HfO2 (Pca21), Zr on Hf's site next to a vacancy of Hf; HSE06 (remark: Zr_Hf–v_Hf(-4) may not be converged; Zr_Hf–v_Hf can rearrange into a lower defect; shallow levels aren't counted); most negative thermodynamically stable charge state: -4 e